DFT results

| formula | space group | case | theory | result |
|---|---|---|---|---|
| AlCuNb2 | Pmmm | -0.5% (001) epitaxial strain, {100} in tetragonal indexing | DFT-PBEsol | cell parameter a 2.795 Å; length of lattice vector b 4.000 Å; c lattice constant 5.500 Å |
| In3AsSb2 | Imm2 | (010)-oriented surface, 20.7 Å thick film | DFT-PBE | electron affinity χ 4.50 eV |
| AlNb2C MAX phase | - | - | DFT-r2SCAN | DOS within ~0.4 eV of EF 0.343 states/eV per atom |
| ordered Na2ZnSn0.5Ge0.5O4 | P-1 | - | PBE0@PBE | calculated band gap 4.09 eV |
| Au2SrSe4 | I41/a | Se_Au⁰ center, 28-site supercell | PBE0 | calculated maximum gap around the Fermi energy 0.811 eV; calculated energy gap between occupied and unoccupied states 0.000 eV |
| Sn2Mg3SiN6 | P31m | - | DFT-PBE | calculated band gap 0.00 eV |
| wurtzite gallium nitride | P63mc | (10-10)-oriented surface, 8.4 Å thick film | DFT-PBE | mean nearest-neighbour distance 1.893 Å; film thickness measured between the outermost atomic centers 6.460 Å; shortest interatomic distance d_min 1.830 Å |
| Al2InP3 | P3m1 | (11-20)-oriented surface, 5.9 Å thick film | DFT-PBEsol | electron affinity χ 5.03 eV |